DFT results

PBE0@PBE run on (001)-oriented HfOS surface (P2₁3), thickness t = 11.3 Å finished: computed smallest direct gap = 4.088 eV
DFT (PBEsol) run on Sn₃PbC₂Ge₂ (R3m) finished: V/N = 21.6 Å3/atom
DFT (LDA) run on AlBN2 (Cm), (010) surface, 5.4 Å film (remark: doubtful: it includes the strain energy of another functional's geometry) finished: surface energy γ = 2.04 J m-2
DFT (PBE) run on TiV₂MoO₁₀ (P4), Cl incorporated on the O sublattice (next to 1 Ti), 1-in-20 replacement finished: a-axis length = 6.639 Å, avg. dopant–NN distance = 2.432 Å
DFT (PBE) run on AgCu₃O₂ (R3̄m) finished: hole eff. mass (directional harmonic avg.) = 0.553 m_e
DFT (PBEsol) run on Hf₄Zr₂Se₁₁S, 2D form finished: EA = 5.14 eV
DFT (r2SCAN) run on CoNi₃Si₈ (Pmmm), Sb incorporated on the Si sublattice (next to 1 Co and 3 Ni), 1-in-16 replacement (remark: doubtful: it includes the strain energy of another functional's geometry) finished: energy of substitution = 2.25 eV
DFT (r2SCAN) run on ordered ZrSe₁.₅S₀.₅ (Cm) finished: computed smallest direct gap = 0.509 eV